{"compound": "Tl2ZnSnS4", "space_group": "I-42m", "method": "r2SCAN+rVV10", "remark": "without LO-TO splitting", "highest optical phonon frequency at Γ [1/cm]": 365}